Formula	Theory	Nearest-neighbour distance to B at the preferred adsorption site [Å]	Δz from the clean surface's topmost atom, at the most stable binding site [Å]	net atomic charge from Bader analysis at the most stable site [e]	abs(m_s) of the adatom from Hirshfeld partitioning, lowest-energy adsorption site [μB]
one H atom adsorbed on a monolayer of h-BN	r2SCAN+rVV10	2.61	2.60	0.00	0.89